Simulation summary

When ordered In0.6Ga0.4N [No. 8] is calculated with vdW-DF-C09 (remark: doubtful: the gap is so narrow that the bands may be crossed or inverted), the computed band gap is 0.1 eV.
When diamond-cubic Ge [Fd-3m] is calculated with HSEsol, the computed smallest direct gap is 0.257 eV.
When Ba2MgInGe2 [Pmm2] is calculated with revPBE+D3(BJ), the density of states within about 0.4 eV of the Fermi level is 0.464 states/eV per atom.
When the (10-10) surface of Li3N [P6/mmm] (18.8 Å film) is calculated with PBE (remark: doubtful: the cell may not be fully relaxed), the ionization energy is 2.7 eV.